[r2SCAN meta-GGA] Ba2La3Ti2Nb2O15 (space group #165): ΔE_f = -3.4 eV/atom
[r2SCAN+rVV10] Mn7Ge3 (space group #63): largest local moment = 3.75 μ_B, saturation magnetic polarisation J_s = 0.00 T, magnitude of the spin polarization at the Fermi level = 0.00 %, energy change from FM to the most stable non-FM ordering = -53.2 meV per magnetic atom